First-principles data

the gas-phase dissociative ionization e⁻ + Ir(O)H2 → IrH2 + O⁺ + 2 e⁻ by PBE0-D3(BJ)//ωB97X-D3(BJ) (remark: not checked against measurements) → thermochemical threshold energy at 0 K 18.30 eV
gas-phase EI fragmentation pathway InH$_{3}$(AsH$_{3}$) + e⁻ → InH$_{2}$(AsH$_{3}$) + H⁺ + 2e⁻ by ωB97M-V//ωB97X-D3(BJ) (remark: not checked against measurements) → thermochemical threshold energy at 0 K 16.58 eV
the gas-phase dissociative ionization e⁻ + GeMe3Br → GeMe3⁺ + Br + 2 e⁻ by r2SCAN-D4//ωB97X-D3(BJ) (remark: not checked against measurements) → thermochemical threshold energy at 0 K 10.22 eV
gas-phase dissociative ionization e⁻ + Si(OMe)2(OiPr) → Si(OMe)(OiPr) + OCH3⁺ (rearranged) + 2 e⁻ by ωB97M-V//ωB97X-D3(BJ) (remark: not checked against measurements) → thermochemical threshold energy at 0 K 9.79 eV